Simulation summary

Fe2RhCo (space group Cmcm), +3% biaxial strain in the (001) plane by DFT-PBE → magnetic moment per atom 2.2 Bohr magnetons per atom
La2ScFeO6 (space group No. 123), in the La2ScAlO6 lattice by DFT-PBEsol → magnetic moment per atom 0.2 Bohr magnetons per atom
ZrCr2N3 (space group Immm) by r2SCAN+rVV10 → magnetic moment per atom 0.9 Bohr magnetons per atom
Suzuki-type Li6FeCl8 by DFT-PBE → magnetic moment per atom 0.3 Bohr magnetons per atom